## GaEt3 adsorbed on bare Ir(111), coverage 0.98 per nm², reacted: split into GaC2H5 (on Ir) and 2 × C2H5 (on Ir), 2 Ga-C bonds opened
r2SCAN+rVV10 results
minimum Ga-Ir distance between adsorbate Ga and surface Ir: 2.48 Å
minimum C-Ir distance between adsorbate C and surface Ir: 2.12 Å